transition-state theory on r2SCAN+rVV10 (no better than guessing on published processes) gives the initial uptake of MoO2Cl2 with no inhibitor on W(110)-(2×1)-O (0.5 ML, threefold hollows) vs. amorphous HfO₂ with 6.7 OH nm⁻² (precursor pressure of 10 Pa) (remark: this method missed its lab check on sticking probabilities; first steps on ideal surfaces, not a film's selectivity; one patch of a glass that a learned potential made; this approach missed its lab check on selectivity) a log10[R(O-covered W)/R(HfO₂)] at T = 250 °C of 0.0, a log10[R(O-covered W)/R(HfO₂)] at T = 400 °C of 0.0 and a log10[R(O-covered W)/R(HfO₂)] at T = 550 °C of -0.9.